Computed values

Compound, Symmetry, Case, Method, Remark, Result
trigonal GaAlPAs, P3m1, "(11-20) slab, 7.8 Å thick film", DFT-PBEsol, -, E_vac − E_VBM 5.50 eV
orthorhombic V₅Au, Cmmm, "Pd on the Au site (Pd_{Au}), 1 in every 4 substituted", DFT (r2SCAN), -, lattice parameter a 4.404 angstrom; cell length b 12.27 angstrom; lattice parameter c 3.049 angstrom; mean dopant-site bond length (CN = 14) 2.807 angstrom; volume change per atom -0.713 %
SrPt4Ga2, P42/mnm, "(001) surface, 8.0 Å film", DFT-PBEsol, -, work function φ 4.28 eV
tetragonal SrLaAl₂O₆, P4/mmm, -, DFT (r2SCAN), -, lattice parameter a 3.795 angstrom; lattice parameter c 7.580 angstrom; calculated density 5.726 g/cm^3; mean NN distance 2.045 angstrom; average nearest-neighbor distance around Sr (CN = 12) 2.710 angstrom
Ga8PAs7, Fmm2, "neutral P-on-As antisite (site 1 of 3), 32-atom cell", DFT (r2SCAN), -, average outward displacement of the defect's nearest neighbors -0.062 angstrom; largest displacement of a host atom 0.066 angstrom
Zr4Se2TeS5, Cm, -, r²SCAN+D3(BJ), -, CBM effective mass 0.48 mₑ
monoclinic MgCdZn₂SeS₃, Cm, -, MACE-MPA-0 (machine-learned potential), -, bulk modulus 56 GPa
rhombohedral MgCd₂ZnS₄, R3m, "(11-20) slab, 6.0 Å thick film", WC, doubtful: it includes the strain energy of another functional's geometry, surface energy per unit area 0.55 J/m^2